Calculated properties

alpha-AgCuPO$_{4}$ by r2SCAN → largest spin moment within a sphere 0.69 μB, best other order less best altermagnet -14 meV per magnetic atom
Ag$_{2}$ZnSn in P4/mmm, #123 by r2SCAN → wavelength (dip in reflectance) 550 nm, reflectance (dip in reflectance) 67 %
BaGdAgSeS$_{2}$ in Cmcm, #63 by r2SCAN+rVV10 → distance to the next valence band of its spin 0.00 eV
Sc$_{4}$Ru$_{3}$Ga in R$\bar{3}$m, #166 by r2SCAN → formation energy -0.7 eV/atom